First-principles data

According to PET-OMat-S (machine-learned potential), W3Ag3Ta2 (R-3m) has a highest Gamma-point phonon wavenumber of the calculated cell of 193.5 1/cm.
At the PET-MAD-S 1.6 (machine-learned potential) level, ordered Sn0.5Si0.5 (Cmc21) shows a highest Gamma-point phonon wavenumber of the calculated cell of 339.9 1/cm and a ΔH_mix from the P63/mmc end members Si and Sn of 159.1 meV per atom.